Computed values

## TaZn$_3$ in Pm$\bar{3}$m
PBEsol results
formation energy per atom: -0.09 eV/atom